DFT results

AgZnAs in P63mc, #186 / PET-OMat-S (machine-learned potential) / lowest zone-center optical phonon frequency (negative if imaginary): 32.18 cm^-1
TiCo2Sn in P4/mmm, #123, under biaxial strain of +0.5% in the (001) plane / MACE-MPA-0 (machine-learned potential) / lowest zone-center optical phonon frequency (negative if imaginary): 126.4 cm^-1
TiNb2Pt4Al in R-3m, #166 / PET-OMat-S (machine-learned potential) / lowest zone-center optical phonon frequency (negative if imaginary): 53.08 cm^-1
C4H12I4N2 in P-1, #2, at a pressure of 6 GPa / HSE / lowest zone-center optical phonon frequency (negative if imaginary): 53.13 cm^-1
LaRuSbO6 in P312, #149 / optPBE-vdW / lowest zone-center optical phonon frequency (negative if imaginary): 118.1 cm^-1
CsSbTe2 in R3m, #160 / GGA-PBEsol / lowest zone-center optical phonon frequency (negative if imaginary): 47.01 cm^-1
Fe8Co4SnGe3 in P-43m / SevenNet-l3i5 (machine-learned potential) / lowest zone-center optical phonon frequency (negative if imaginary): 63.54 cm^-1
ZrAuGa in P63/mmc, #194 / PET-OMat-S (machine-learned potential) / lowest zone-center optical phonon frequency (negative if imaginary): -49.81 cm^-1